* rhombohedral MoS2, shear strain of +0.75% between the [0001] and [11-20] directions: GLLB-SC calculated band gap Eg 1.21 eV
* Hf2NbN3 (Cmmm, #65): DFT (r2SCAN) V/N 11.3 Å³/atom
* Li2ZrWO6 (R3, #146): vdW-DF-cx directionally averaged hole effective mass (harmonic mean) 2.250 m0
* In2BiSe4 (P4/nnc, #126): DFT-LDA V/N 28.5 Å³/atom
* B20 CoSi, +1% uniaxial strain parallel to [001]: DFT (PBE) mass density 6.623 g/cm³, average distance from each atom to its closest neighbor 2.318 Å, shortest Co–X distance (X in the first shell) 2.318 Å, longest Co–X distance (X = first-shell neighbor) 2.739 Å, mean lateral strain ε_lat -0.278 %; vs experiment: unstrained CoSi (FeSi type, P213): density = 6.506 g/cm³
* LaYSc2O6 (Cm), +1.5% uniaxial strain along [100]: DFT (PBEsol) V/N 13.1 Å³/atom
* Ni3Cu3Ge2 (R3m), at 3 GPa: DFT (r2SCAN) V/N 11.5 Å³/atom
* HAlO2 (Cmc21, #36): r²SCAN+D3(BJ) (remark: doubtful: it includes the strain energy of another functional's geometry) relative energy E_rel (reference: Pnma structure) 14.06 meV/atom